Simulation summary

crystal, space group, system, method, result
NaNbS₂, P6₃/mmc, under biaxial strain of -0.75% in the (0001) plane, DFT (PBE), E(ε) − E(0) 1.440 meV atom⁻¹; mean in-plane stress (negative in compression) -1.483 GPa
Sc₂AlN₃, P3̄m1, uniaxial strain ε = +2.4% along [0001], DFT (PBE), m_e* 0.32 m_e